Simulation summary

1. ordered Mg0.5Cd0.5S in Pmc21, neutral antisite magnesium on the cadmium sublattice (Mg(Cd)), 32-atom host supercell: HISS theoretical maximum gap around the Fermi energy 3.853 eV, theoretical gap between the highest occupied and lowest unoccupied levels 3.853 eV
2. GaIn2PAs2 in P3m1, neutral vacant gallium site (Va(Ga)) (next to 3 As and 1 P), 48-atom host supercell: HSE06 hybrid DFT (remark: doubtful: the moment doesn't fit the electron count, so bands are partly filled on this k-mesh) theoretical maximum gap around the Fermi energy 0.389 eV, theoretical gap between the highest occupied and lowest unoccupied levels 0.000 eV, net magnetic moment of the simulation cell (spin only) 2 μB, maximum local spin moment 0.251 μB